First-principles data

Al₃BP₄ (P4̄3m, No. 215) was studied in vdW-DF-C09, where its AlP–BP mixing energy (F4̄3m endmembers as reference) equals 154.5 meV per atom.